Computed values

formula; space group; case; theory; WF [eV]
L12 FePd3; Pm-3m; (100) surface, ending in 2 Pd over FePd; r²SCAN; 4.76
Zr₃Zn₃C(111) slab; Fd3̄m; top layer 3 Zr, then ZnC₃; r²SCAN; 3.47
CuCr₂O₆(010) slab; P1̄; top layer half a layer of Cu, then O; r²SCAN; 6.11
MnFeAl₂(001) slab; Pmmm; top layer Mn, then Al; r²SCAN; 4.19
HfVGe(103) slab; I4/mmm; top layer Ge, then Hf; r²SCAN; 4.43
Tb₃Mn₃Ga₂Si(101̄0) slab; P6̄2m; top layer half a layer of Tb, then Ga, Mn, TbMnSi and Mn; r²SCAN; 3.53
CaCu5-type YCu5; P6/mmm; (10-10) surface, ending in YCu over Cu; r²SCAN; 3.31
ScAuAl₄Ge₂(0001) slab; R3̄m; top layer half a layer of Sc, then Ge; r²SCAN; 2.52
Ti4N; Cmmm; (201) surface, ending in Ti over Ti2N; r²SCAN; 4.25
GdCu₂Sn₂(102) slab; P4/nmm; top layer Cu, then Gd; r²SCAN; 4.15
V7Ge; I4/mmm; (001) surface, ending in 2 V over 2 V and 2 V; r²SCAN; 3.60
Ca₄PtZn₃(001) slab; Pmm2; top layer Ca, then Zn; r²SCAN; 2.76
Mg₄PdAu₃(101̄1) slab; R3̄m; top layer Au, then Mg, Au, Mg and Pd; r²SCAN; 4.02
Ti₃CuO(010) slab; Cmcm; top layer 2 Ti, then 2 Cu; r²SCAN; 3.23
YbAg; Pm-3m; (111) surface, ending in Yb over Ag; r²SCAN; 2.66
SrAuAl₄Ge₂(101̄4) slab; R3̄m; top layer Al, then Al and Ge; r²SCAN; 3.88
YCo₁₂B₆(112̄0) slab; R3̄m; top layer YCo₂B₂, then 3 Co; r²SCAN; 4.09
Zr₆C₃N₂(101̄) slab; C2/m; top layer Zr, then Zr₄C₃N₂; r²SCAN; 3.06
AlTi₃N₂ MAX phase(0001) slab; -; top layer Al, then Ti; r²SCAN; 4.12
BaPt₅(101̄0) slab; P6/mmm; top layer Pt, then 2 Pt; r²SCAN; 5.71
Hf₄CuSi₄(112) slab; C2/m; top layer Si, then HfSi; r²SCAN; 4.24
Ca₃Ag₄Ge₄(114) slab; Immm; top layer Ag, then Ge; r²SCAN; 3.80
Sr2Pt3ZnGe4; P-4m2; (001) surface, ending in half a plane of Sr over Pt; r²SCAN; 2.11
CaIr₂ZnSi(100) slab; P4/nmm; top layer CaIr₂ZnSi, then CaIr₂ZnSi; r²SCAN; 4.09
YCoIn₅(001) slab; P4/mmm; top layer 2 In, then Co; r²SCAN; 4.02
CoTi₂S₄(201) slab; C2/m; top layer S, then Ti, S and Co; r²SCAN; 5.01
CoRh2Se4; C2/m; (100) surface, ending in Co over 2 Se; r²SCAN; 4.12
PrAsSe; P4/nmm; (100) surface, ending in PrAsSe over PrAsSe; r²SCAN; 4.36
La₂Ir₃Sb₄(001) slab; Pnma; top layer La, then IrSb₂; r²SCAN; 3.84
YbCoC2; Amm2; (011) surface, ending in Co over C; r²SCAN; 3.51
HfIr3; Pm-3m; (110) surface, ending in 2 Ir over HfIr; r²SCAN; 4.66
YPdAl; Pnma; (001) surface, ending in Y over Pd; r²SCAN; 3.24